First-principles data

According to PBEsol, the (001) surface of CsHg2GaTe4 (I222) (9.4 Å film) has a conduction band minimum below the vacuum level of 3.78 eV.

According to r2SCAN, the (11-20) surface of Cd2Zn2S3Se (R3m) (4.0 Å film) has a conduction band minimum below the vacuum level of 3.54 eV.

At the r2SCAN level, the (100) surface of MgBeSn$_{2}$As$_{4}$ (I$\bar{4}$, No. 82) (8.7 Å film) shows a conduction band minimum below the vacuum level of 3.89 eV.

Experiment gives V2O5 (Pmmn) an electron affinity of 6.46 eV. According to LDA, the (100) surface of α-divanadium pentoxide (3.5 Å film) has a conduction band minimum below the vacuum level of 5.57 eV.

At the r²SCAN+rVV10 level, the (001) surface of ScBN2 (C2/m) (14.6 Å film) shows a conduction band minimum below the vacuum level of 4.26 eV.

According to r²SCAN+D3(BJ), a two-dimensional structure of MgVI$_{4}$ (P2/m, No. 10) (2 layers) has a conduction band minimum below the vacuum level of 3.16 eV.

At the r2SCAN level, a two-dimensional structure of TiMo$_{4}$S$_{8}$Se$_{2}$ (Cm, No. 8) (1 layer) (remark: doubtful) shows a conduction band minimum below the vacuum level of 5.78 eV.

At the HSE06 level, the (010) surface of strontium metavanadate (C2/m, No. 12) (5.4 Å film) shows a conduction band minimum below the vacuum level of 3.82 eV.

At the PBEsol level, a two-dimensional structure of ScGe$_{2}$Sb$_{3}$Te$_{8}$ (Cm, No. 8) (1 layer) (remark: doubtful) shows a conduction band minimum below the vacuum level of 4.48 eV.

According to LDA, the (11$\bar{2}$0) surface of potassium sulfhydrate (R3m, No. 160) (7.4 Å film) has a conduction band minimum below the vacuum level of 2.15 eV.

According to r2SCAN, the (110) surface of CsSnS$_{3}$ (P$\bar{1}$, No. 2) (14.4 Å film) has a conduction band minimum below the vacuum level of 3.22 eV.

At the HSE06 level, the (100) surface of Ag5F4Br (I4/m) (3.9 Å film) shows a conduction band minimum below the vacuum level of 3.79 eV.

At the HSE06@PBE level, a slab cut parallel to the (010) plane of KCNS (about 13 Å thick) shows a conduction band minimum below the vacuum level of 1.35 eV.

At the TM level, the (100) surface of Sn2Te5 (C2/m) (11.7 Å film) shows a conduction band minimum below the vacuum level of 3.76 eV.

According to r2SCAN, the (11$\bar{2}$0) surface of Hg$_{2}$ZnSTe$_{2}$ (P3m1, No. 156) (8.7 Å film) has a conduction band minimum below the vacuum level of 4.25 eV.

According to r2SCAN, a slab cut parallel to the (11$\bar{2}$0) plane of RbCrVCl$_{6}$ (about 9 Å thick, with Br for the outermost Cl) has a conduction band minimum below the vacuum level of 5.31 eV.